{"formula": "SrAuBi", "sg": "P-6m2, hexagonal", "xc": "revTPSS", "density of states within about 0.2 eV of the Fermi energy [states/eV per atom]": 0.306, "Fermi-surface average of v_F [10⁵ m/s]": 4.013}